Simulation summary

Compound & Space group & Case & Theory & Nearest-neighbour Ba–S distance, charge state +2 [angstrom] & Ba dopant offset from the lattice site at q = +2 [angstrom] & Nearest-neighbour Ba–S distance, charge state 0 [angstrom] & Ba dopant offset from the lattice site at q = 0 [angstrom] & Nearest-neighbour Ba–S distance, charge state -1 [angstrom] & Ba dopant offset from the lattice site at q = -1 [angstrom] \\
\hline
1T-HfS2 & P-3m1 & Ba on Hf's site & r²SCAN+rVV10 & 3.08 & 1.96 & 2.88 & 1.78 & 2.79 & 1.50 \\